Calculated properties

Task: estimate the LDA result for N₅W₂Zr₃ (P6̄m2) (cell parameters taken from W₂Mo₃N₅).
Answer: calculated bandgap energy 0.00 eV

Task: estimate the r2SCAN result for Cd₁₂Gd₃Y (P6̄m2).
Answer: calculated bandgap energy 0.00 eV

Q: What does HSE06 give for Cd₅S₂Te₄Zn (Cm) (+3% (001) biaxial strain)?
A: The calculated bandgap energy is 1.21 eV.

Q: What does HSE06 give for Au₂Ni₃PdTa₂ (C222)?
A: The calculated bandgap energy is 0.00 eV.

Task: estimate the optB88-vdW result for VMnIrRh (Pmmm) (+4.5% biaxial strain in the (001) plane, other dimensions held) (remark: doubtful).
Answer: calculated bandgap energy 0.00 eV

Q: What does LDA give for HgPbSe₆Sn₄ (P2/m)?
A: The calculated bandgap energy is 0.00 eV.

Q: What does LDA give for Ti2TaSn (P42/mmc)?
A: The calculated bandgap energy is 0.00 eV.

Task: estimate the r2SCAN result for Ir2Ni (P-3m1) (-0.75% biaxial strain in the (11-20) plane).
Answer: calculated bandgap energy 0.00 eV

Q: What does LDA give for XeF₄ (xenon tetrafluoride) (I4/m) (at a pressure of 4 GPa)?
A: The calculated bandgap energy is 3.13 eV.

Q: What does B3LYP give for MgHg2ZnTe4 (Pmm2)?
A: The calculated bandgap energy is 1.40 eV.

Q: What does r2SCAN give for NaLiGeTeO6 (R3) (+2% biaxial strain in the (0001) plane)?
A: The calculated bandgap energy is 3.50 eV.

Task: estimate the MGGAC result for Al₄As₆BiGa₄Sb (Pm).
Answer: calculated bandgap energy 0.76 eV

Task: estimate the r2SCAN+D3(BJ) result for SSeTa (P3̄m1).
Answer: calculated bandgap energy 0.00 eV
Experimentally, SSeTa (1T, P-3m1) has a band gap of 0 eV (a metal, no gap).

Q: What does BEEF-vdW give for face-centered cubic Rn (input structure in space group R3̄m)?
A: The calculated bandgap energy is 4.98 eV.

Task: estimate the PBEsol result for KLaO₆Ru₂ (P4/mmm).
Answer: calculated bandgap energy 0.00 eV

Task: estimate the HSE03 result for C₃Nb₅TaTe₆ (Cm).
Answer: calculated bandgap energy 0.00 eV